reaction H2* → 2 H* on Si-terminated IrSi(011) (axes b < a < c) precovered with 8.9 Cl per nm², in-plane cell area 1.57 nm² by RPBE//rev-vdW-DF2 => reverse activation barrier from the separately adsorbed products 1.00 eV, transition-state energy relative to the gas-phase reactant 0.29 eV
elementary step SiH4(ads) + F(ads) → SiH3(ads) + HF(ads) on Si-terminated NbSi2(10-12) at a precoverage of 16.3 F nm⁻², in-plane cell area 1.53 nm² by r2SCAN+rVV10//rev-vdW-DF2 (remark: the same calculation in rev-vdW-DF2 missed its lab check on clean surfaces' barriers; the surface itself rearranges; the layer rearranges into a higher form than its reference, and a lower one may exist; the layer has a lower arrangement that the search missed; may include a further rebuilding of the surface; only an estimate, as no saddle converged) => reverse activation barrier from the separately adsorbed products 1.53 eV
cleavage of SiH3CH3* into SiH2CH3* and H* on the (100) face of Co/Si-terminated CoSi predosed with 3.2 Me-amd per square nanometre, 1.56 nm² cell, Me-amd: N,N'-dimethylacetamidinate by rev-vdW-DF2 (remark: this method missed its lab check on clean surfaces' barriers; the layer rearranges into a lower form than its reference; the layer has a lower arrangement that the search missed) => reverse activation barrier from the separately adsorbed products 0.81 eV
the reaction Ni(CO)4* → Ni(CO)3* + CO* on Al/Ni-terminated NiAl(110) precovered with 12.8 Al per nm², 0.94 nm² cell by rev-vdW-DF2 (remark: this method missed its lab check on clean surfaces' barriers; the surface itself rearranges; the saddle has no imaginary mode on a rigid slab) => reverse activation barrier from the separately adsorbed products 0.90 eV
the reaction HCOOH* → CHOH* + O* on Ru(0001) precovered with 5.9 CH3 per nm², 1.02 nm² cell by optB88-vdW//rev-vdW-DF2 (remark: the same calculation in rev-vdW-DF2 missed its lab check on clean surfaces' barriers; an adsorbed state may be short-lived) => reverse activation barrier from the separately adsorbed products 1.09 eV
the reaction OH* → H* + O* on Si-terminated Mo3Si(110) precovered with 17.7 Si per nm², 1.35 nm² cell by rev-vdW-DF2 (remark: this method missed its lab check on clean surfaces' barriers; the surface itself rearranges; the layer rearranges into a lower form than its reference; the search may have missed a lower arrangement of the layer; the barrier may be too low, as DFT didn't follow the whole path) => reverse activation barrier from the separately adsorbed products 1.63 eV
the reaction Si3H8* → SiH3SiH2SiH2* + H* on Si-terminated C54-TiSi2(111) precovered with 4.4 CH3CH(CH3)O per nm², 1.36 nm² cell by rev-vdW-DF2 (remark: this method missed its lab check on clean surfaces' barriers; the surface itself rearranges; the layer rearranges into a higher form than its reference, and a lower one may exist; the layer has a lower arrangement that the search missed; the saddle has no imaginary mode on a rigid slab; counts from the reactant's rearranged layer; the top may be too high, as its layer is in a higher form than the reactant's; the search may have missed a lower arrangement of the layer; the barrier may be too low, as DFT didn't follow the whole path) => reverse activation barrier from the separately adsorbed products 1.68 eV
surface reaction SiH2I2* → SiHI2* + H* on the (110) face of CsCl-type RuSi with mixed Ru–Si termination and 2.1 preadsorbed C(CH2)3 per nm², 0.97 nm² cell, tmm: trimethylenemethane by rev-vdW-DF2 (remark: this method missed its lab check on clean surfaces' barriers; the surface itself rearranges; the layer rearranges into a higher form than its reference, and a lower one may exist; the barrier may be too low, as DFT didn't follow the whole path) => reverse activation barrier from the separately adsorbed products 1.13 eV, transition-state energy relative to the gas-phase reactant -1.26 eV
the reaction Si2H6* → SiH3SiH2* + H* on Si-terminated NiSi2(111) precovered with 15.6 Ni per nm², 1.15 nm² cell by optB88-vdW//rev-vdW-DF2 (remark: the same calculation in rev-vdW-DF2 missed its lab check on clean surfaces' barriers; the surface itself rearranges) => reverse activation barrier from the separately adsorbed products 0.55 eV, transition-state energy relative to the gas-phase reactant -1.56 eV
Si3H8* → SiH3SiH2SiH2* + H* on NiSi(111) (Ni/Si-terminated) with 1.9 nm⁻² of preadsorbed acetylacetonate, 1.54 nm² cell, acac: acetylacetonate by RPBE//rev-vdW-DF2 => reverse activation barrier from the separately adsorbed products 1.31 eV, transition-state energy relative to the gas-phase reactant 0.81 eV
the reaction AlH(CH3)2* → AlH(CH3)* + CH3* on Al-terminated Al3Ta(110) precovered with 3.6 N(CH3)2 per nm², 1.4 nm² cell by optB88-vdW//rev-vdW-DF2 (remark: the same calculation in rev-vdW-DF2 missed its lab check on clean surfaces' barriers; an adsorbed state may be short-lived; the layer rearranges into a higher form than its reference, and a lower one may exist; only an estimate, as no saddle converged) => reverse activation barrier from the separately adsorbed products 0.82 eV
reaction Ir(MeCp)(cod)* → Ir(cyclo[CCH2CH2CHCHCH2CH2CH])(MeCp)* + H* on Ir(111) precovered with 5.0 O per nm², 1.61 nm² cell, cod: 1,5-cyclooctadiene by r2SCAN+rVV10//rev-vdW-DF2 (remark: the same calculation in rev-vdW-DF2 missed its lab check on clean surfaces' barriers; an adsorbate's ring lies on the surface, and has nearly left its metal) => reverse activation barrier from the separately adsorbed products 2.98 eV
the reaction Si2H6* → SiH3SiH2* + H* on Si-terminated tetragonal WSi2(112) precovered with 8.0 Cl per nm², 1.24 nm² cell by r2SCAN+rVV10//rev-vdW-DF2 (remark: the same calculation in rev-vdW-DF2 missed its lab check on clean surfaces' barriers; the surface itself rearranges; the layer rearranges into a lower form than its reference; the layer rearranges into a higher form than its reference, and a lower one may exist; the layer has a lower arrangement that the search missed; the saddle has no imaginary mode on a rigid slab; may include a further rebuilding of the surface) => reverse activation barrier from the separately adsorbed products 0.13 eV